Calculated properties

We ran spin-polarised G₀W₀@r2SCAN on MnFeO2 (C2/m, #12) (start: r²SCAN) and found that its lowest empty d level relative to the conduction band minimum (G0W0 on top of r²SCAN) is 0.77 eV. We ran spin-polarised G₀W₀@r2SCAN on PdGeTeO6 (P312, #149) (start: r²SCAN) and found that its lowest empty d level relative to the conduction band minimum (G0W0 on top of r²SCAN) is 0.00 eV. When MnSn(BO3)2 (R-3, #148) (start: r²SCAN) is calculated with spin-polarised G₀W₀@r2SCAN, the lowest empty d level relative to the conduction band minimum (G0W0 on top of r²SCAN) is 1.76 eV. When CuMn(CO3)2 (P-1) (start: r²SCAN) is calculated with spin-polarised G₀W₀@r2SCAN, the lowest empty d level relative to the conduction band minimum (G0W0 on top of r²SCAN) is 0.00 eV.